First-principles data

PBEsol gives Ru (hcp) sigma-7 (21$\bar{3}$0)[0001] symmetric tilt boundary containing As (one segregated atom for every 0.61 nm² of boundary) (remark: the same calculation in r2SCAN missed its lab check) a segregation energy from a substitutional site in bulk Ru (negative if bound) (most stable site) of -1.67 eV.